NiPt2Co (space group P4/mmm) by OFR2 (remark: doubtful: it includes the strain energy of another functional's geometry) → enthalpy of mixing ΔH_mix from the Pm-3m end members Ni3Co and Pt3Co -39.66 meV/atom
NiPt5Co2 (space group I4/mmm, #139) by PBEsol → enthalpy of mixing ΔH_mix from the Pm-3m end members Ni3Co and Pt3Co -12.78 meV/atom, Poisson's ratio (Voigt–Reuss–Hill average) 0.301, longitudinal sound speed in the polycrystalline material 4.871 km s⁻¹, polycrystalline shear wave velocity 2.600 km s⁻¹, elastic Debye temperature θD 362.8 K